crystal	symmetry	case	theory	mean N 1s core-level binding energy from core-hole calculations [eV]	site-to-site spread in N 1s binding energy (max − min) [eV]
In2(CN2)3	R-3c, no. 167	element: N	r2SCAN, with a core hole	396.55	0.00